Calculated properties

crystal	symmetry	case	theory	remark	result	lab value
Ge1 O4 Si1(100) slab	Pmn21	8.3 Å thick film	MACE-MPA-0 (machine-learned potential)	-	γ_surf 2.0 J m⁻²	-
Al2 Cu1 Ru1	Cmmm	neutral Ru antisite on the Cu site (Ru_Cu) (next to 8 Al, 3 Cu and 3 Ru), supercell of 32 atoms	LAK	-	electronic density of states near the Fermi level (within about 0.4 eV) 0.261 states/eV per atom	-
Mo2 Se3 Te1	P3m1	Sb atom occupying a Se lattice site (Sb_Se) (site 2 of 3), -1.5% (0001) epitaxial strain, dopant fraction 1/27	DFT (r2SCAN)	doubtful: it includes the strain energy of another functional's geometry	substitutional energy 2.2 eV	-
As4 Ga5 Sb1	Cm	-	WC	-	calculated highest occupied to lowest unoccupied eigenvalue gap 0.000 eV	-
wurtzite boron nitride(10-10) slab	-	6.6 Å thick film	non-SCC DFTB+LJ (tight binding)	-	γ_surf -2.0 J m⁻²	-
Co4HfZrSi4	C2/m	(010) surface, 7.4 Å film	WC	-	electron work function 4.4 eV	-
Al2 Cu3	-	(001) slab, thickness ≈ 10 Å, indexed as {103} in the underlying tetragonal cell, Co substituted for the outermost Al	DFT-PBEsol	doubtful	electronic density of states near the Fermi level (within about 0.2 eV) 0.789 states/eV per atom	-
Sc2TaNbN4	P-6m2	(11-20) surface, 7.7 Å film	DFT-PBEsol	-	electron work function 2.9 eV	-
lautite (CuAsS)	Pnma	Ni substituting for Cu, 1 in 8	DFT-PBEsol	-	electronic density of states near the Fermi level (within about 0.4 eV) 0.178 states/eV per atom	-
galena (lead(II) sulfide)	-	(110) surface, 10.4 Å thick film	DFT (r2SCAN)	doubtful: the gap is so narrow that the bands may be crossed or inverted	calculated smallest direct gap 0.106 eV	bulk PbS (rocksalt, Fm-3m): smallest direct gap 0.41 eV (300 K)
Au2 Ti1(001) slab	I4/mmm	16.9 Å thick film	DFT (r2SCAN)	-	total magnetic moment per atom 0.3 Bohr magnetons per atom	-
ScTaO4	P-1	(010) surface, 10.2 Å film	DFT (r2SCAN)	-	average nearest-neighbor distance ⟨dNN⟩ 1.966 Å; distance between the top and bottom atomic planes of the slab 9.197 Å; minimum distance between any two atoms 1.894 Å	-